## cubic LaMg (110) on cubic Si (110)
r²SCAN+rVV10 results
remark: this method failed a lab check: work of separation
work of separation W_sep: 2.99 J m-2

## TaIr3 in contact with Ge (100)
r²SCAN with HSE06 band edges results
remark: this method failed its lab check
n-SBH: 0.52 eV
p-SBH: 0.14 eV